Compound  Symmetry  System  Theory  Remark  Result
zincite (zinc oxide)  -  Ni_{Zn}, net spin 3 μB at charge +1 and 2 μB at charge 0  DD-r2SCAN + one-dimensional multiphonon theory with HSE06 coupling  from an extrapolated curve; such values missed their lab check badly, and real capture can be far faster  direct multiphonon hole capture cross-section at room temperature, charge state 0 2.5e-15 cm²
ruthenium  P63/mmc, #194  ordered Mn-for-Ru substitution (1 per 16 Ru sites), neutral Ru15Mn cell of symmetry P-6m2, in tension along [0001], other stresses relaxed  r²SCAN  -  dilatation at 1% applied strain in tension 0.6 %; dilatation at 2.5% applied strain in tension 1.5 %; dilatation at 5% applied strain in tension 3.2 %; dilatation at 7.5% applied strain in tension 4.9 %; dilatation at 8.8% applied strain in tension 5.7 %; dilatation at 10% applied strain in tension 6.5 %
an O vacancy near the interface of amorphous La2O3 on amorphous SiO2  -  0.3 Å into the amorphous SiO2 from interface 1  HISS  one site in one model; shallow levels aren't counted  stable charge state at the VBM of amorphous La2O3 2 e; defect charge state with the Fermi level at the conduction band edge of amorphous La2O3 0.00 e
titanium silicon carbide  P63/mmc, #194  vacancy-mediated migration of Sn, on Si's site, paired with a vacancy of Si  PBEsol on r2SCAN geometries  the same calculation in r2SCAN missed its lab check  activation energy for diffusion with a frozen-in vacancy concentration 0.87 eV
gallium arsenide  F-43m, #216  interstitial H atom at the As-type core of the Frank partial of vacancy character, Burgers vector 1/3⟨111⟩, line along ⟨110⟩, fault plane (111), lowest core structure found, one defect per 16.0 Å of line  HSE06 on r2SCAN geometries  not checked against measurements; includes the potential of a charged line, which depends on the cell  charge transition level ε(+1/-1) at the dislocation core, relative to the bulk VBM 0.82 eV
cubic yttrium oxide  -  Sb_{Y}, charge +1, spin 1/2, on the Y site with 6 O at a mean 2.28 Å, about C3 symmetry, nucleus: Sb with 6 O at 2.12 to 2.22 Å, part of the defect and with the most spin  HSE06  this charge is never the stable one; the isotropic part lacks core polarization  A_iso(¹²¹Sb) 15629 MHz; axial component (A∥ − A_iso)/2 of the antimony-121 hyperfine tensor 22.0 MHz
surface decomposition of N(CH3)2* to CH3NCH2* + H* on the Al termination of NiAl(100)  -  -  harmonic transition-state theory on rev-vdW-DF2  this method missed its lab check on barriers; the barrier may be too low, as DFT didn't follow the whole path  base-10 logarithm of the forward reaction rate constant in s⁻¹ at 200 °C 5.6; base-10 logarithm of the forward reaction rate constant in s⁻¹ at 300 °C 7.0; base-10 logarithm of the forward reaction rate constant in s⁻¹ at 400 °C 7.9; log10 k_b (s⁻¹ per site, unit coverages) at 300 °C 1.6
V_O in a-SnO2  -  mean over 16 sites with 3 Sn around the O site  HSE06  a learned potential made the glass; not checked against measurements; the RPA puts such levels lower in energy; some of its traps are shallow in r2SCAN, and may ionise in a larger cell; at some sites another trap is over 1 eV lower  trap depth E_c − E_t (0/+2) -0.88 eV; (+2/0) charge transition level below the conduction band minimum, after any downhill hop in each charge state -1.00 eV